With PET-OMat-S+D3(BJ) (machine-learned potential), we obtain for HgCd4S5 (I-4) a K0 of 58 GPa.
Calculations on GdCoAl5 (#123) with PET-OMat-S (machine-learned potential) yield a K0 of 92 GPa.
Calculations on AgCuZn4 (#12) with DFT-r2SCAN yield a K0 of 112 GPa.
With AM05, we obtain for Cs4RbAuO2Se (#123) a K0 of 22 GPa.
With PET-OMat-S (machine-learned potential), we obtain for Mo2FePt9 (#123) (in the Cr2FePt9 lattice) a K0 of 232 GPa.
With MACE-MPA-0 (machine-learned potential), we obtain for Lu3CuSnSe7 (#173) (remark: doubtful) a K0 of 52 GPa.
With MACE-MPA-0 (machine-learned potential), we obtain for MgZn5Te6 (#156) a K0 of 44 GPa.
With PET-OMAD-S (machine-learned potential), we obtain for Ga5P2As2Sb (#160) a K0 of 65 GPa.
With DFT-PBEsol, we obtain for RbZn4P3 (#166) a K0 of 56 GPa.
With DFT-PBEsol, we obtain for Sc3Pd2Cu (P-3m1) (on the lattice of Sc3Au2Cu) a K0 of 88 GPa.
With MACE-MPA-0 (machine-learned potential), we obtain for LaLuP2 (Imma) a K0 of 80 GPa.
With DFT-HSE06, we obtain for NbCoNiCu (Pmmm) a K0 of 211 GPa.
Calculations on Pd3Cu3Sn2 (#47) (in the Ni3Cu3Sn2 lattice) with PET-OMat-S (machine-learned potential) yield a K0 of 254 GPa.
With SOGGA, we obtain for CaCuBi (#186) a K0 of 56 GPa.
Calculations on MgNa2SnSe4 (#82) with DFT-HSE06 (remark: doubtful: it relaxed to a cell whose proportions differ from the given one's by over 8%) yield a K0 of 25 GPa.
With SevenNet-0 (machine-learned potential), we obtain for BaMnSb (#129) (remark: not the ground state) a K0 of 33 GPa.
Calculations on V3Ge (#63) with DFT-PBEsol yield a K0 of 197 GPa. In the lab, V3Ge (A15, Pm-3n) shows a bulk modulus of 176.7 GPa (4 K, adiabatic).
Calculations on thallium oxychloride (#59) with r2SCAN+D3(BJ) yield a K0 of 31 GPa.
Calculations on Ba3Ga4Pb2 (#12) with SevenNet-l3i5 (machine-learned potential) yield a K0 of 30 GPa.
With DFT-r2SCAN, we obtain for SrPb2N2 (#164) a K0 of 38 GPa.
Calculations on Ni2CoAl3 (#123) with DFT-r2SCAN yield a K0 of 187 GPa.
With PET-OMAD-S (machine-learned potential), we obtain for CaIn2SrCl6 (R3) a K0 of 20 GPa.
With PET-OMat-S (machine-learned potential), we obtain for CsKMoBr6 (#216) a K0 of 9 GPa.
With DFT-PBEsol, we obtain for ScIn3N4 (P-43m) a K0 of 140 GPa.